Computed values

| Compound | System | Theory | Remark | Result |
|---|---|---|---|---|
| cubic diamond (C) | substitutional beryllium atom, S = 1/2 center, net charge -1, symmetry ~C3v | HSE06 | - | combined contribution of all beryllium atoms to the net spin magnetisation 0.11 electrons; combined contribution of all carbon atoms to the net spin magnetisation 0.89 electrons |
| α-GaN | defect pair of a beryllium atom occupying a gallium lattice site and a nitrogen vacancy, S = 1/2 center, net charge +1, symmetry ~C3v | HSE06 | this charge is never the stable one | combined contribution of all beryllium atoms to the net spin magnetisation 0.03 electrons; combined contribution of all gallium atoms to the net spin magnetisation 0.64 electrons; combined contribution of all nitrogen atoms to the net spin magnetisation 0.33 electrons |